Calculated properties

formula & system & method & remark & result \\
\hline
interstitial O in amorphous InGaZnO4 & mean over sites & r²SCAN + transition-state theory & a learned potential made the glass; not checked against measurements; it may sooner change its charge at most sites; a lower hop is often missed & log10 of the lowest-barrier hop rate per second, charge 0, O-O bond passing to another pair of O, at 100 °C 0.7; log10 of the lowest-barrier hop rate per second, charge 0, O-O bond passing to another pair of O, at 250 °C 4.2; log10 of the lowest-barrier hop rate per second, charge 0, O-O bond passing to another pair of O, at 400 °C 6.1 \\
oxygen interstitial defect in amorphous In-Ga-Zn oxide of metal composition In:Ga:Zn = 1:2:1 & site mean & DD-PBE0 + transition-state theory with r²SCAN prefactors & a learned potential made the glass; not checked against measurements; it may sooner change its charge at most sites; a lower hop is often missed & log10 of the lowest-barrier hop rate per second, charge 0, O-O bond passing to another pair of O, at 100 °C -8.9; log10 of the lowest-barrier hop rate per second, charge 0, O-O bond passing to another pair of O, at 250 °C -2.6; log10 of the lowest-barrier hop rate per second, charge 0, O-O bond passing to another pair of O, at 400 °C 0.9 \\
Cl on O's site in amorphous In-Ga-Zn oxide (In:Ga:Zn = 3:2:1) & mean over sites & DD-PBE0 + transition-state theory with r²SCAN prefactors & a learned potential made the glass; not checked against measurements; a lower hop is often missed; one hop doesn't show how mobile it is & log₁₀(k/s⁻¹) for the lowest-barrier Cl hop to another site, q = +1, 100 °C -11.0; log₁₀(k/s⁻¹) for the lowest-barrier Cl hop to another site, q = +1, 250 °C -4.0; log₁₀(k/s⁻¹) for the lowest-barrier Cl hop to another site, q = +1, 400 °C -0.2 \\
V_O in a-Ga-Zn-O (Ga:Zn = 1:2) & site mean & r²SCAN + transition-state theory & a learned potential made the glass; not checked against measurements & common logarithm of the vacancy jump frequency in s⁻¹ over the lowest barrier, charge state +2, at 100 °C 2.9; common logarithm of the vacancy jump frequency in s⁻¹ over the lowest barrier, charge state +2, at 250 °C 5.8; common logarithm of the vacancy jump frequency in s⁻¹ over the lowest barrier, charge state +2, at 400 °C 7.4 \\
hydrogen interstitial defect in amorphous In-Ga-Zn oxide of metal composition In:Ga:Zn = 2:1:2 & site mean & HSE06 + transition-state theory with r²SCAN prefactors & a learned potential made the glass; not checked against measurements; in r2SCAN it would probably ionise first at some sites & log10(k/s⁻¹) of the lowest-barrier metal-to-metal H hop at 100 °C, q = -1 2.3; log10(k/s⁻¹) of the lowest-barrier metal-to-metal H hop at 250 °C, q = -1 5.4 \\
interstitial O in amorphous In-Zn-O with an In/Zn atomic ratio of 1/1 & site mean & HSE06 (relaxed in HSE06) + transition-state theory with r²SCAN prefactors & a learned potential made the glass; not checked against measurements; it may sooner change its charge at most sites; a lower hop is often missed & log10 of the lowest-barrier hop rate per second, charge 0, O-O bond passing to another pair of O, at 100 °C -7.4; log10 of the lowest-barrier hop rate per second, charge 0, O-O bond passing to another pair of O, at 250 °C -1.5; log10 of the lowest-barrier hop rate per second, charge 0, O-O bond passing to another pair of O, at 400 °C 1.7 \\
V_O in a-In-Ga-O (In:Ga = 1:1) & site mean & DD-PBE0 + transition-state theory with r²SCAN prefactors & a learned potential made the glass; not checked against measurements & common logarithm of the vacancy jump frequency in s⁻¹ over the lowest barrier, charge state +2, at 100 °C 3.3 \\
hydrogen interstitial defect in amorphous Al-Sn-Zn oxide of metal composition Al:Sn:Zn = 1:2:4 & site mean & HSE06 + transition-state theory with r²SCAN prefactors & a learned potential made the glass; not checked against measurements & log10(k/s⁻¹) for the lowest-barrier proton transfer between O atoms at 100 °C, q = +1 5.5; log10(k/s⁻¹) for the lowest-barrier proton transfer between O atoms at 250 °C, q = +1 7.6; log10(k/s⁻¹) for the lowest-barrier proton transfer between O atoms at 400 °C, q = +1 8.8 \\
O vacancy holding one H in amorphous In-Si oxide (In:Si = 14:1) & site mean & r²SCAN + transition-state theory & a learned potential made the glass; not checked against measurements; in r2SCAN it would probably ionise first at some sites & log10(k/s⁻¹) of the lowest-barrier metal-to-metal H hop at 100 °C, q = +1 -8.4; log10(k/s⁻¹) of the lowest-barrier metal-to-metal H hop at 250 °C, q = +1 -2.3; log10(k/s⁻¹) of the lowest-barrier metal-to-metal H hop at 400 °C, q = +1 1.1 \\
molecule of N$_2$ occupying an interstice in an amorphous oxide of In and Ga in the atomic ratio 1:5 & mean over sites next to voids & HSE06 + transition-state theory with r²SCAN prefactors & a learned potential made the glass; not checked against measurements; a lower hop is often missed; one hop doesn't show how mobile it is & log10 of the lowest-barrier hop rate per second for N$_2$ migration, charge 0, at 100 °C -14.9; log10 of the lowest-barrier hop rate per second for N$_2$ migration, charge 0, at 250 °C -7.2; log10 of the lowest-barrier hop rate per second for N$_2$ migration, charge 0, at 400 °C -2.9 \\
interstitial H in amorphous In-Ga-O with an In/Ga atomic ratio of 2/1 & site mean & DD-PBE0 + transition-state theory with r²SCAN prefactors & a learned potential made the glass; not checked against measurements; in r2SCAN it would probably ionise first at some sites; leaves out hops that are too fast for the theory, which lowers the mean & log10(k/s⁻¹) of the lowest-barrier metal-to-metal H hop at 400 °C, q = -1 7.2 \\
interstitial H in amorphous In-Sb-O with an In/Sb atomic ratio of 5/1 & site mean & HSE06 (relaxed in HSE06) + transition-state theory with r²SCAN prefactors & a learned potential made the glass; not checked against measurements; only 4 of 12 sites gave a value; a larger cell would probably lower r2SCAN's barrier at most sites & log10(k/s⁻¹) for the lowest-barrier M–H → hydroxyl conversion at 100 °C, q = -1 4.4; log10(k/s⁻¹) for the lowest-barrier M–H → hydroxyl conversion at 250 °C, q = -1 6.9; log10(k/s⁻¹) for the lowest-barrier M–H → hydroxyl conversion at 400 °C, q = -1 8.3 \\
substitutional hydrogen on an oxygen site, H_O, in amorphous indium gallium magnesium oxide (In:Ga:Mg = 1:1:1) & site mean & r²SCAN + transition-state theory & a learned potential made the glass; not checked against measurements & log10(k/s⁻¹) of the lowest-barrier metal-to-metal H hop at 100 °C, q = +1 -9.2; log10(k/s⁻¹) of the lowest-barrier metal-to-metal H hop at 250 °C, q = +1 -2.7; log10(k/s⁻¹) of the lowest-barrier metal-to-metal H hop at 400 °C, q = +1 0.9 \\
O vacancy holding one H in amorphous Sn-Zn oxide (Sn:Zn = 2:1) & site mean & HISS + transition-state theory with r²SCAN prefactors & a learned potential made the glass; not checked against measurements & log10(k/s⁻¹) of the lowest-barrier metal-to-metal H hop at 100 °C, q = +1 -14.8; log10(k/s⁻¹) of the lowest-barrier metal-to-metal H hop at 250 °C, q = +1 -6.9; log10(k/s⁻¹) of the lowest-barrier metal-to-metal H hop at 400 °C, q = +1 -2.6 \\
F on O's site in amorphous Ga2O3 & mean over sites & HSE06 (relaxed in HSE06) + transition-state theory with r²SCAN prefactors & a learned potential made the glass; not checked against measurements; a lower hop is often missed; one hop doesn't show how mobile it is & log₁₀(k/s⁻¹) for the lowest-barrier F hop to another site, q = +1, 100 °C -6.1; log₁₀(k/s⁻¹) for the lowest-barrier F hop to another site, q = +1, 250 °C -0.8; log₁₀(k/s⁻¹) for the lowest-barrier F hop to another site, q = +1, 400 °C 2.2 \\
interstitial H in amorphous In-Ga-Sn-Zn oxide (In:Ga:Sn:Zn = 2:1:1:2) & site mean & HISS + transition-state theory with r²SCAN prefactors & a learned potential made the glass; not checked against measurements; only 9 of 18 sites gave a value; in r2SCAN it would probably ionise first at some sites; a larger cell would probably lower r2SCAN's barrier at most sites & log10(k/s⁻¹) for the lowest-barrier M–H → hydroxyl conversion at 100 °C, q = -1 -3.6; log10(k/s⁻¹) for the lowest-barrier M–H → hydroxyl conversion at 250 °C, q = -1 1.2; log10(k/s⁻¹) for the lowest-barrier M–H → hydroxyl conversion at 400 °C, q = -1 3.9 \\
hydrogen interstitial defect in amorphous In-Sn-Zn oxide of metal composition In:Sn:Zn = 1:1:1 & site mean & DD-PBE0 + transition-state theory with r²SCAN prefactors & a learned potential made the glass; not checked against measurements; in r2SCAN it would probably ionise first at some sites; a larger cell would probably lower r2SCAN's barrier at some sites & log10(k/s⁻¹) of the lowest-barrier metal-to-metal H hop at 100 °C, q = -1 0.4; log10(k/s⁻¹) of the lowest-barrier metal-to-metal H hop at 250 °C, q = -1 4.1; log10(k/s⁻¹) of the lowest-barrier metal-to-metal H hop at 400 °C, q = -1 6.2 \\
interstitial O$_2$ molecule in amorphous In-Ga-Zn oxide (In:Ga:Zn = 1:3:2) & mean over sites next to voids & DD-PBE0 + transition-state theory with r²SCAN prefactors & a learned potential made the glass; not checked against measurements; it may sooner change its charge at most sites; a lower hop is often missed; one hop doesn't show how mobile it is & log10 of the lowest-barrier hop rate per second for O$_2$ migration, charge 0, at 100 °C -13.1; log10 of the lowest-barrier hop rate per second for O$_2$ migration, charge 0, at 250 °C -5.8; log10 of the lowest-barrier hop rate per second for O$_2$ migration, charge 0, at 400 °C -1.8 \\
H_O (one H on an O site) in amorphous SnO$_2$ & site mean & HSE06 (relaxed in HSE06) + transition-state theory with r²SCAN prefactors & a learned potential made the glass; not checked against measurements; in r2SCAN it would probably ionise first at some sites; leaves out hops that are too fast for the theory, which lowers the mean & log10(k/s⁻¹) for the lowest-barrier M–H → hydroxyl conversion at 100 °C, q = +1 1.8; log10(k/s⁻¹) for the lowest-barrier M–H → hydroxyl conversion at 250 °C, q = +1 5.1; log10(k/s⁻¹) for the lowest-barrier M–H → hydroxyl conversion at 400 °C, q = +1 7.0 \\
oxygen interstitial defect in amorphous In-Ga-Zn oxide of metal composition In:Ga:Zn = 2:3:1 & site mean & HSE06 (relaxed in HSE06) + transition-state theory with r²SCAN prefactors & a learned potential made the glass; not checked against measurements; it may sooner change its charge at most sites; a lower hop is often missed & log10 of the lowest-barrier hop rate per second, charge 0, O-O bond passing to another pair of O, at 100 °C -6.4; log10 of the lowest-barrier hop rate per second, charge 0, O-O bond passing to another pair of O, at 250 °C -0.9; log10 of the lowest-barrier hop rate per second, charge 0, O-O bond passing to another pair of O, at 400 °C 2.2 \\